Computed values

formula, case, method, remark, electric quadrupole coupling constant C_Q of the O-17 nucleus [MHz]
amorphous InGaZnO4 with a low mass density of 4.75 g cm⁻³, "O atom (bonded to 1 In and 2 Ga; 3.46 Å from the defect) at interstitial H (charge +1; as a hydroxyl; nearest metals Zn at 2.4 Å, In at 2.5 Å, Zn at 2.8 Å, Zn at 2.9 Å and Ga at 3.2 Å)", HSE06 on r²SCAN geometries, such values missed their lab check; a learned potential made the glass; includes a lasting rearrangement of the glass, 4.96